We ran RPBE//rev-vdW-DF2 on the reaction Co(tmeda)Cl* → CoCl* + tmeda* on Al/Co-terminated CoAl(110) (tmeda: tetramethylethylenediamine) (remark: this method puts whole depositions too far uphill; the program warned about an electronic state) and found that its reaction energy with each species adsorbed separately is 0.12 eV.

When P at the (10-13)[1-210] symmetric tilt grain boundary in hcp Ru (substituting for Ru, 2.25 solute atoms per nm²) is calculated with r2SCAN + Landauer transport (remark: this method missed its lab check on pure metals' clean boundaries; may not be converged), the impurity-induced excess boundary resistance (resistance × area) is 0.139 fΩ m², the areal resistance is 0.458 fΩ m², the mean electron reflection probability is 44.6 % and the Landauer–Büttiker conductance per unit area is 0.9738 ×10¹⁵ S/m².

We ran hybrid DFT (HSE06) on a missing C atom near the interface of SiO$_{2}$ on the polar faces of 4H-SiC (in 4H-SiC at a depth of 1.3 Å from its Si-face (0001) interface with SiO$_{2}$ (no. 1), 4 Si in the site's first shell) (remark: one site in one model; the defect moves or rebonds away from this site) and found that its net spin moment of the cell at charge +2 is 0.00 μ_B and its d(Si–Si), shortest across the vacancy in the +2 charge state is 3.20 Å.

When Co on B's site in zinc-blende BP in F-43m (charge +1, 1 unpaired electron) is calculated with hybrid DFT (HSE06) (remark: rough, as its spin state depends on the k-points), the Co–P distance to the 3 nearest P neighbors is 2.12 Å, the k$_{stretch}$(Co–P) for the 3 nearest P atoms is 12.3 eV/Å², the distance between Co and its 4th closest P neighbour is 2.13 Å and the Co–P stretching force constant for the 4th nearest P atom is 13.6 eV/Å².

We ran r2SCAN+rVV10 on the ligand transfer F* + Al(CH3)3 → CH3* + AlF(CH3)2, which hands CH3 to a top Zn atom (originally bonded to 5 F) on ZnF2(110) (1.65 nm² cell) (remark: this method missed its lab check on barriers; a lower path may exist; no saddle was found; the barrier may be largely the molecule's release from another site) and found that its activation barrier relative to the adsorbed state is 1.94 eV.

We ran DFT (r2SCAN) on the Σ3 (552)/(112)[1-10] asymmetric tilt grain boundary in fcc Cu and found that its distance from the center of the largest interstitial hole to the nearest nucleus is 1.90 Å.

We ran HSE06 (relaxed in HSE06) on F on O's site in amorphous InGaZnO4 of low density (5.53 g/cm³) (at an O site originally bonded to Ga at 1.86 Å, Zn at 1.94 Å, In at 2.32 Å, In at 2.40 Å) (remark: a learned potential made the glass; not checked against measurements; one site in one model) and found that its energy of reaction of ½F$_{2}$ with the oxygen vacancy of charge 0 to give a filled site of charge +1 (Fermi level at the bottom of the conduction band, negative if energetically favourable) is -4.28 eV and its energy of reaction of ½F$_{2}$ with the oxygen vacancy of charge +2 to give a filled site of charge +1 (Fermi level at the bottom of the conduction band, negative if energetically favourable) is -4.54 eV.

We ran r2SCAN molecular dynamics on one impact of a neutral 8 eV He atom on pristine W(100) (incident along the normal, on a line that passes 0.70 Å from W at the top and 1.64 Å from W 1.5 Å below the top, slab at 0 K) (remark: not checked against measurements; one trajectory, not a mean) and found that its kinetic energy of the scattered He is 7.66 eV, its energy ratio E$_{1}$/E$_{0}$ of the scattered He projectile is 95.7 %, its exit angle of the scattered He from the surface normal is 60 deg and its scattering angle θ of reflected helium (from the direction of incidence) is 120 deg.